cubic diamond (C), Ba substitutional, electrically neutral
functional: r2SCAN + T-matrix and Boltzmann transport
remark: this method missed its lab check
κL at 300 K with 1 × 10¹⁷ defects/cm³: 2300 W/mK
κph (T = 300 K, n_def = 1 × 10¹⁸ cm⁻³): 2080 W/mK
phonon contribution to the thermal conductivity at 300 K with 1 × 10¹⁹ defects per cm³: 1250 W/mK
κph (T = 300 K, N_def = 1 × 10²⁰ cm⁻³): 361 W/mK

α-Al₂O₃, Al-site Zr, defect charge +1, concentration 1e20 cm⁻³, carrier-phonon scattering not included
functional: HSE06 (partly with r2SCAN force constants) + T-matrix and Boltzmann transport
remark: the same calculation in r2SCAN missed its lab check on dopants that give free carriers; the defect's scattering is probably a little low
in-plane (⊥ c) lattice thermal conductivity at 300 K: 27.6 W/mK
lattice thermal conductivity along the c axis at 300 K: 28.0 W/mK

4H-SiC, C-site Mg, 4H, C k site, neutral charge state, off-site Mg (interstitial–vacancy-like), defect concentration 1×10²⁰ cm⁻³
functional: PBEsol (partly with r2SCAN force constants) + T-matrix and Boltzmann transport
remark: the same calculation in r2SCAN missed its lab check; from a small supercell, whose images affect the defect strongly
in-plane (⊥ c) lattice thermal conductivity at 300 K: 148 W/mK
lattice thermal conductivity along the c axis at 300 K: 137 W/mK

zinc blende GeSi, Si-site Ru, ordered model, charge q = 0, n_def = 1×10²⁰ cm⁻³
functional: PBEsol (partly with r2SCAN force constants) + T-matrix and Boltzmann transport
remark: the same calculation in r2SCAN missed its lab check; from a small supercell, whose images affect the defect strongly; the real, disordered material conducts heat much less well
κ_lat at 300 K with boundary scattering (L = 20 nm): 7.35 W/mK
κ_lat at 300 K with boundary scattering (L = 100 nm): 14.9 W/mK
κ_lat at 300 K with boundary scattering (L = 1000 nm): 26.7 W/mK

wurtzite BeO (P6₃mc), F interstitial defect, direction-averaged, q = -1, n_def = 1e20 cm⁻³, carrier-phonon scattering not included
functional: r2SCAN + T-matrix and Boltzmann transport
remark: this method missed its lab check on dopants that give free carriers; the defect's scattering is probably a little low
κL (300 K, massless defect, IFC perturbation only): 143 W/mK

wurtzite ZnO (P63mc), Al on Zn's site, charge +1, no free-carrier scattering, 1e20 defects/cm³, averaged over directions
functional: HSE06 (partly with r2SCAN force constants) + T-matrix and Boltzmann transport
remark: the same calculation in r2SCAN missed its lab check on dopants that give free carriers; the defect's scattering is probably a little low
lattice thermal conductivity at 300 K with defect scattering from force-constant changes only: 48.0 W/mK

rutile SnO₂, Sn-site Ta, direction-averaged, q = +1, n_def = 1e20 cm⁻³, carrier-phonon scattering not included
functional: HSE06 (partly with r2SCAN force constants) + T-matrix and Boltzmann transport
remark: the same calculation in r2SCAN missed its lab check on dopants that give free carriers; the defect's scattering is probably a little low
κ_lat at 300 K with boundary scattering (L = 20 nm): 10.9 W/mK
κ_lat at 300 K with boundary scattering (L = 100 nm): 19.4 W/mK
κ_lat at 300 K with boundary scattering (L = 1000 nm): 29.6 W/mK

beta-Si₃N₄ (P6₃/m), Si-site Ge, Ge shifted off its lattice site (interstitial-like, adjacent vacancy), net defect charge -2, no phonon scattering by carriers, direction-averaged
functional: PBEsol (partly with r2SCAN force constants) + T-matrix and Boltzmann transport
remark: the same calculation in r2SCAN missed its lab check on dopants that give free carriers; the defect's scattering is probably a little low; may not be converged in the phonon mesh; rough, as it's largely extrapolated to long waves; this method makes the pure crystal's conductivity far too high
κ_lat(300 K) at a defect concentration of 1×10²¹ cm⁻³: 24.4 W/mK